| compound | symmetry | functional | remark | BN–AlN mixing energy (P-6m2 endmembers as reference) [meV atom⁻¹] |
|---|---|---|---|---|
| Al2BN3 | Amm2 | DFT (r2SCAN) | doubtful: it includes the strain energy of another functional's geometry | 118.8 |
| Al5BN6 | #189 | r²SCAN+rVV10 | doubtful: the cell and its end members may not have kept one structure | 135.3 |
| AlB5N6 | #189 | DFT (r2SCAN) | doubtful: it includes the strain energy of another functional's geometry | 161.9 |
| AlB3N4 | P-6m2 | SCAN | doubtful: it includes the strain energy of another functional's geometry | 623.2 |
| AlB2N3 | #38 | DFT (LDA) | doubtful: the cell and its end members may not have kept one structure | 135.6 |